Computed values

r2SCAN+rVV10 predicts that an orthorhombic Dy₉S₈F₁₁(010) slab in Imm2 (another cut of the same face) has a specific surface energy of 0.71 J/m^2.
r²SCAN gives triclinic La₈LuSc₅Al₂O₂₄ in P1̄ an energy relative to competing phases of 30 meV per atom and a cohesion energy of 7.02 eV per atom.